Simulation summary

- clean GaAs(111)A-2×2, neutral C atom on As's site, 1.66 nm² cell: r2SCAN+rVV10 (remark: this method missed its lab check; a carrier lies partly on the slab's underside) segregation energy from the sixth atomic layer to the second atomic layer (a fourfold site) (negative if favourable) 0.05 eV, segregation energy from the sixth atomic layer to the second atomic layer (a threefold site) (negative if favourable) 0.29 eV, segregation energy from layer 6 to layer 4, negative if favorable 0.14 eV
- clean GaAs(111)A-2×2, neutral P atom on As's site, 1.66 nm² cell: RPBE//r2SCAN+rVV10 (remark: r2SCAN+rVV10 missed its lab check) segregation energy from the sixth atomic layer to the second atomic layer (a fourfold site) (negative if favourable) 0.11 eV, segregation energy from the sixth atomic layer to the second atomic layer (a threefold site) (negative if favourable) 0.23 eV, segregation energy from layer 6 to layer 4, negative if favorable 0.05 eV
- adsorbate-free GaAs(001)-β2(2×4), neutral Si atom on Ga's site, surface supercell of 2.55 nm²: r2SCAN+rVV10 (remark: this method missed its lab check; the reference has a trapped carrier, so it depends on that one's depth) segregation energy from the sixth atomic layer to the second atomic layer (a fourfold site) (negative if favourable) -0.29 eV, segregation energy from the sixth atomic layer to the second atomic layer (a threefold site) (negative if favourable) -0.14 eV